When an H atom (neighbours In at 1.84 Å (which has 4 O), In at 2.05 Å (6 O); nearest O at 2.36 and 2.69 Å) at an O vacancy holding one H (charge +1; as H on metal; the missing O was bonded to 4 In; nearest metals In at 2.1 Å, In at 2.2 Å, In at 2.3 Å, In at 2.6 Å and In at 3.5 Å) in amorphous multicomponent oxide with In, Ga and Zn cations in a mole ratio of 10:1:1 is calculated with LAK on r2SCAN geometries (remark: such values missed their lab check, which had only other elements; a learned potential made the glass), the quadrupolar coupling C_Q(²H) is 0.062 MHz and the electric-field-gradient (EFG) asymmetry η is 0.17. We ran r²SCAN on As migration by the interstitial mechanism in bixbyite In2O3 (space group Ia-3) (path: the lowest for long-range travel, charge +3) (remark: a rival form or path lies close; not checked against measurements) and found that its minimum eigenvalue of ΔP_ij = P_ij(saddle) − ⟨P_ij(ground state)⟩, averaged over orientations, P being the elastic dipole tensor (positive for expansion) is -1.1 eV, its intermediate principal value of the saddle-point elastic dipole tensor relative to the orientation-averaged ground state (positive = expansive) is 5.1 eV and its largest principal value of the saddle-point elastic dipole tensor relative to the orientationally averaged ground-state dipole tensor (positive for lattice expansion) is 8.6 eV. When the reaction Mo((CH3)3CN)2(N(CH3)2)2* → Mo((CH3)3CN)(N(CH3)2)2* + (CH3)3CN* on Mo(110) precovered with 4.6 NH per nm² (1.75 nm² surface supercell) is calculated with harmonic transition-state theory on RPBE//rev-vdW-DF2 (remark: may be too fast, as any rise to the separated fragments isn't counted), the log10(s_r) at 300 °C, with s_r the reactive sticking coefficient without blocking by the layer is -24.1. When tantalum on the hafnium site (Ta_Hf) in o-hafnia (space group Pca21, No. 29) (total spin moment of 1 μB in the -2 charge state and 0 μB in the -3 charge state, with a metastable structure in the -3 charge state) is calculated with DD-r2SCAN (remark: one charge is never the lowest (negative U)), the (2-/3-) thermodynamic transition level above the valence band edge is 5.82 eV and the (2-/3-) thermodynamic transition level below the conduction band edge is 1.06 eV. We ran ωB97M(2)//PBE0-D3(BJ) on the gas-phase reaction Al(N(CH3)2)2(iPr-amd) → Al(CH3CH(CH2)NC(CH3)NCH(CH3)CH3)(N(CH3)2) + HN(CH3)2 (iPr-amd: N,N'-diisopropylacetamidinate) (remark: the same calculation in ωB97M-V missed its lab check on main-group barriers) and found that its activation enthalpy of an individual reaction step at 298 K is 215.8 kJ mol⁻¹. When a Zn atom (neighbours O at 1.94, 1.99, 2.02 and 2.05 Å; nearest metal Ga at 3.07 Å; 3.26 Å from the defect) at an O vacancy (charge +1; the missing O was bonded to 2 In and 1 Ga; nearest metals In at 2.0 Å, Ga at 2.0 Å, In at 2.7 Å, Ga at 2.9 Å and Zn at 3.3 Å) in InGaZnO4 (amorphous, low density, 5.53 g/cm³) is calculated with LAK on r2SCAN geometries (remark: a learned potential made the glass; this form is never the stable one in HSE06), the N_s↑ − N_s↓ in the atom's PAW sphere is -0.002 electrons, the n_p↑ − n_p↓ within the atomic PAW sphere is -0.002 electrons and the n_d↑ − n_d↓ in the atom's PAW sphere is 0.001 electrons. When C1 Ga1 V2 (space group P63/mmc, No. 194) (crystal structure from r2SCAN) is calculated with r²SCAN, the average Fermi velocity is 3.83 ×10⁵ m/s. We ran B3LYP-D4/C-PCM on the intermediate in the aqueous cleavage of the Si-C bond of Si(OH)3-C≡CH (a cluster model of a low-k film, as made or after a plasma) by OH⁻ (3 further explicit waters, etchant at 1 mol/L, associative path; at this point: adduct) and found that its internuclear distance of the scissile Si–C bond to the leaving group is 1.948 angstrom. We ran r2SCAN+rVV10 on wurtzite AlN co-doped with Ca (8.33% of cation sites) and Hf (8.33% of cation sites) ((0001) film, ε_xx = ε_yy = -1%, single SQS cell (Al40Ca4Hf4N48)) and found that its effective coordination number of N is 3.7 and its mean N bond length is 1.908 angstrom. When CsCl-type LuMg (crystal structure from r2SCAN) is calculated with HSE06 + Boltzmann transport with a constant mean free path (remark: the same calculation in r2SCAN missed its lab check; the mean Hall coefficient's sign depends on the scattering that is assumed), the apparent carrier density 1/(e·abs(⟨R_H⟩)) at 295 K is 53.4 ×10²² cm⁻³ and the Hall mobility at 295 K normalized to a 1 nm mean free path is 0.102 cm2/V·s. When a vacancy on the oxygen sublattice (V_O) in zircon-type ZrSiO4 (charge -1, spin 1/2, about Cs symmetry, nucleus: O with 1 Si at 1.61 Å and 2 Zr at 2.20 to 2.21 Å, 2.21 Å from the atom with the most spin, mean of 2 alike) is calculated with HSE, the ¹⁷O principal hyperfine coupling constant (smallest in magnitude) is 0.69 MHz, the oxygen-17 hyperfine interaction tensor eigenvalue with the middle absolute value is 6.84 MHz, the principal component of A(¹⁷O) with the largest absolute value is 7.20 MHz and the core correction A_1c to the ¹⁷O Fermi-contact hyperfine coupling is 0.92 MHz. When the reaction B2* → 2 B* on Ni-terminated δ-Ni2Si(100) (axes b < a < c) is calculated with harmonic transition-state theory on optB88-vdW//rev-vdW-DF2 (remark: the same calculation in rev-vdW-DF2 missed its lab check on barriers; the saddle has no imaginary mode on a rigid slab; the surface itself rearranges; a lower minimum than the products' lies just after the saddle), the log₁₀(k_−1/s⁻¹), reverse step, per site with θ = 1 for each reacting adsorbate, T = 300 °C is 10.7.